Calculated properties

gaseous POI, name: iodooxophosphorus / ωB97X-D3(BJ) / Hirshfeld charge q(P) 0.37 e / Hirshfeld charge q(O) -0.30 e / Hirshfeld charge q(I) -0.07 e
monoclinic ZrO2 of space group P21/c doped with Gd (6.25% of cation sites) and Ce (3.12% of cation sites), compensated by vacancies on 1.56% of O sites, no applied stress, one SQS realization with cell contents Zr29Gd2CeO63 / r²SCAN / mean static dielectric constant at fixed strain 20.9 / smallest principal component of the clamped static dielectric tensor 17.6 / intermediate principal clamped static permittivity ε^S 21.8 / largest principal static εr at constant strain 23.2
zincblende GaN with 41.7% In cation substitution, no applied stress, one SQS realization with cell contents Ga28In20N48 / r²SCAN (remark: not checked against measurements) / ΔE relative to wurtzite 8.0 meV per formula unit
the reaction Al(CH3CH(CH2)CH3)2(Cp)* → Al(CH3CH(CH2)CH3)2* + (Cp)* on Al-terminated Al3Ti(110) / RPBE//rev-vdW-DF2 (remark: the reactant is unbound in this method, so this means little) / forward activation barrier from the adsorbed reactant 0.67 eV
4H-SiC, Mo at the C position, 4H, C(h) site, q = +2, Mo off-site in an interstitial-vacancy-like geometry, no phonon-carrier scattering, n_def = 1e20 cm⁻³ / r²SCAN + T-matrix and Boltzmann transport (remark: this method missed its lab check on dopants that give free carriers; the defect's scattering is probably a little low) / in-plane (⊥ c) lattice thermal conductivity at 300 K 124 W/m-K / κL ∥ c at 300 K 114 W/m-K
one C-for-Si substitution 4.1 Å deep in NbSi2(10-12) with Si termination / r²SCAN+rVV10 on rescaled rev-vdW-DF2 geometries (remark: the same calculation in rev-vdW-DF2 missed its lab check on pure metals) / energy cost of replacing one silicon atom by carbon, relative to gaseous CH4 less 2 H2 and to solid silicon 4.56 eV
low-density amorphous InGaZnO4 (5.53 g/cm³), In atom (neighbours O at 2.04, 2.04, 2.07, 2.25 and 2.33 Å; nearest metal In at 3.08 Å; 3.67 Å from the defect) at an O vacancy (charge +1; the missing O was bonded to 2 In and 1 Ga; nearest metals Ga at 1.3 Å, In at 1.9 Å, In at 2.7 Å, Ga at 3.3 Å and Zn at 3.6 Å) / HSE06 on r²SCAN geometries (remark: not checked against measurements; a learned potential made the glass; this method's Ga and In couplings were 30 to 70% too small in two measured radicals; the isotropic part lacks core polarization; this form is never the stable one in HSE06) / ¹¹⁵In Fermi contact hyperfine coupling 129 MHz / A_min(¹¹⁵In) (hyperfine principal value of smallest magnitude) 125 MHz / ¹¹⁵In hyperfine interaction along the principal axis of second-strongest coupling 125 MHz / ¹¹⁵In hyperfine interaction along the principal axis of strongest coupling 136 MHz
aqueous-phase reaction between H2O and GeH(GeH3)3 forming H2 and Ge(OH)(GeH3)3, non-ionized species at 1 mol·L⁻¹ in pure water, solvent not modeled explicitly / PBE0-D3(BJ)/SMD//B3LYP-D4 (remark: checked against only a few measurements) / Gibbs free energy of reaction at 25 °C 14.6 kJ mol⁻¹
CH3O* → HCHO* + H* on Mo(321) / rev-vdW-DF2 (remark: this method missed its lab check) / forward activation barrier from the adsorbed reactant 0.72 eV
clean TiN(100), reaction MoCl5 → MoCl4* + Cl* at a full inhibitor layer of bis(dimethylamino)dimethylsilane (bound by SiMe2(NMe2)2 → SiC4H12N* + C2H6N*; 1.1 per nm²), 1.78 nm² surface unit cell / r²SCAN+rVV10 (remark: not checked against measurements; other bonds change too) / ΔEr for forming the adsorbed products from the non-interacting reactants -4.62 eV
the intermediate in the aqueous cleavage of the Si-Si bond of SiH2(OH)-Si(SiH3)(GeH3)2 (a cluster model of SiGe) by water, 3 further explicit waters, in pure water, direct path with no adduct; at this point: with the bond broken and a new group on the center / ωB97M-V/SMD//B3LYP-D4 / net atomic charge of the silicon centre from intrinsic atomic orbitals 1.38 e / IAO-derived partial atomic charge on the Si being displaced -0.40 e
gas-phase dissociative electron attachment e⁻ + GaCl2(NEtMe) → GaCl(NEtMe) + Cl⁻ / B2GP-PLYP-D3(BJ)//ωB97X-D3(BJ) (remark: not checked against measurements) / minimum energy thermochemically required for the reaction at 0 K 0.82 eV